First-principles data

When the aqueous half-reaction [Ni(HO2)(H2O)5]²⁺ + e⁻ ⇌ [Ni(HO2)(H2O)5]⁺ (ligand, in any protonation state: peroxide) is calculated with LC-ωPBE-D3(BJ)/SMD//B3LYP-D4 with no outer waters and a literature proton hydration energy (remark: the same calculation in ωB97M-V/SMD missed its lab check; the method's mean absolute error on like measurements is 0.44 V; a ligand is largely a radical, so the oxidation state is only formal), the standard redox potential (vs. SHE) is 0.89 V.
When the 2-electron reduction of aqueous [GeF₂(OH)₄]²⁻, with uptake of 2 H⁺, to [GeOF₂]²⁻ and 3 H₂O is calculated with DLPNO-CCSD(T)/CBS//B3LYP-D4 plus ωB97M-V/SMD solvation with no outer waters (remark: the same calculation in ωB97M-V/SMD missed its lab check; the method's mean absolute error on like measurements is 0.29 V), the standard redox potential (vs. SHE) is -0.25 V.
When the aqueous half-reaction [Ce(C5H7O2)(H2O)6]³⁺ + H2O + e⁻ ⇌ [Ce(C5H7O2)(H2O)7]²⁺ (ligand, in any protonation state: acetylacetonate) is calculated with ωB97M-V/C-PCM//B3LYP-D4 with no outer waters and a literature proton hydration energy (remark: the same calculation in ωB97M-V/SMD missed its lab check), the standard redox potential (vs. SHE) is 2.84 V.
We ran r²SCAN-D4/SMD//B3LYP-D4 with no outer waters on the aqueous half-reaction [WO2F2(OH)(H2O)]⁻ + H⁺ + e⁻ ⇌ [WOF2(OH)2]⁻ + H2O (remark: the same calculation in ωB97M-V/SMD missed its lab check; the method's mean absolute error on like measurements is 0.26 V) and found that its standard redox potential (vs. SHE) is -0.84 V.
When the [Cu(H₃SiO₄)₂(H₂O)₄]/[Cu(H₃SiO₄)₂]⁻ + 4 H₂O couple in water (ligand, in any protonation state: silicate) is calculated with ωB97M-V/SMD//B3LYP-D4 with no outer waters and a literature proton hydration energy (remark: this method missed its lab check; the method's mean absolute error on like measurements is 0.49 V), the standard redox potential (vs. SHE) is 0.66 V.
When the aqueous half-reaction [TiF3(OH)(H2O)2] + H⁺ + e⁻ ⇌ [TiF3(H2O)3] is calculated with PBE0-D3(BJ)/SMD//B3LYP-D4 with 12 explicit outer waters (remark: the method's mean absolute error on like measurements is 0.19 V), the standard redox potential (vs. SHE) is 0.11 V.
When the half-cell reaction [SbOF₄(OH)]²⁻(aq) + 2 H⁺(aq) + 2 e⁻ ⇌ [SbF₄(OH)]²⁻(aq) + H₂O in water is calculated with PBE0-D3(BJ)/SMD//B3LYP-D4 with no outer waters (remark: the same calculation in ωB97M-V/SMD missed its lab check; the method's mean absolute error on like measurements is 0.38 V), the standard redox potential (vs. SHE) is 0.62 V.